[LDA] copper mercury oxide Cu2HgO4 (space group I41/amd), neutral H interstitial, 28-atom supercell, referenced to the pure elements (remark: doubtful: it includes the strain energy of another functional's geometry): defect formation energy = -1.4 eV
[LDA] Y2Sn3Sb (space group I41/amd), In substituting for Sn (12-fold site), 1 in 12 (remark: doubtful: it includes the strain energy of another functional's geometry): substitution energy = 0.4 eV
[HSE06] sodium orthotitanate (Na4TiO4) (space group P-1), neutral native O interstitial, simulation box of 36 atoms: computed widest gap near the Fermi level = 4.935 eV, computed gap between filled and empty levels = 4.935 eV
[r²SCAN+SOC] Cd2SnS2Se (space group P3m1), Cl on the Se site, substituted fraction x = 1/4 (remark: doubtful: it includes the strain energy of another functional's geometry): substitution energy = -0.2 eV
[r2SCAN] PtCuZn3 intermetallic (space group C2/c), Cd on the Cu site, substituted fraction x = 1/6: substitution energy = 0.5 eV
[LDA] PdF3 (space group P321): density of states within about 0.4 eV of the Fermi level = 0.554 states/eV per atom
[PBEsol] strontium copper oxide SrCuO2 (space group Cmcm), Y on the Sr site, substituted fraction x = 1/8: substitution energy = -1.5 eV
[HISS] calcium aluminum selenide CaAl2Se4, thin film exposing the (100) face, about 7 Å thick, orientation given in the ordered crystal's axes, with tellurium in place of the outermost selenium: computed smallest direct gap = 3.664 eV
[TM] Y8Ge3PS4 (space group R-3m): density of states within about 0.4 eV of the Fermi level = 0.222 states/eV per atom
[HSE06] MgSnIn4Se8 (space group R3m), neutral Sn-on-Se antisite (next to 3 In and 1 Mg), 28-atom cell: density of states within about 0.4 eV of the Fermi level = 0.225 states/eV per atom
[PBEsol] Mg4Au2Ag3 intermetallic (space group P-3m1), neutral Mg antisite on the Ag site (8-fold site), simulation box of 36 atoms: density of states within about 0.4 eV of the Fermi level = 0.267 states/eV per atom
[PBEsol] tantalum ruthenium arsenide Ta2Ru5As (space group Pbam), (100) slab, d_slab = 10.8 Å: surface energy = 2.9 J/m²